DFT results

Mg5S4Te [I-4m2], (001) biaxial strain, ε = +2.25%
functional: DFT-LDA
strain energy: 2.117 meV per atom
mean in-plane normal stress in the tension-positive convention: 0.572 GPa

BeZn3O4 [I-42m], at 7.5 GPa
functional: DD-PBE0
calculated band-gap energy: 4.32 eV